Simulation summary

tetragonal Ir2VTa in I4mm, tetragonal | LDA (remark: doubtful: it includes the strain energy of another functional's geometry) | enthalpy of formation: -0.53 eV per atom
monoclinic GaLi3H6 in C2/m, monoclinic | MS2 (remark: doubtful: it includes the strain energy of another functional's geometry) | enthalpy of formation: -0.19 eV per atom
orthorhombic HfGeW2Si2 in Amm2, orthorhombic | optB88-vdW (remark: doubtful: it includes the strain energy of another functional's geometry) | enthalpy of formation: 0.19 eV per atom
tetragonal Cu4Au in I4/mmm, tetragonal | PET-MAD-S 1.6 (machine-learned potential) | enthalpy of formation: 0.01 eV per atom